Calculated properties

Formula & Symmetry & Method & Volume by a learned potential, on a structure that it relaxed and DFT didn't [Å³ per atom] & Formation energy by a learned potential, on a structure that it relaxed and DFT didn't [eV per atom] & Energy above rivals by a learned potential, on a structure that it relaxed and DFT didn't [meV per atom] \\
\hline
orthorhombic Hf₄N₆Tl & Cmcm, no. 63 & a learned potential, on a structure that the potential relaxed and DFT didn't & 12.85 & -1.290 & 230 \\
tetragonal Ho₃Sc₄Se₂ & I4/mmm, no. 139 & a learned potential, on a structure that the potential relaxed and DFT didn't & 25.15 & -0.833 & 64 \\
tetragonal ClF₃Ti & I4₁/a, no. 88 & a learned potential, on a structure that the potential relaxed and DFT didn't & 20.51 & -3.001 & 33 \\
orthorhombic N₄NbTi₅ & Pmmm, no. 47 & a learned potential, on a structure that the potential relaxed and DFT didn't & 11.40 & -1.468 & 43 \\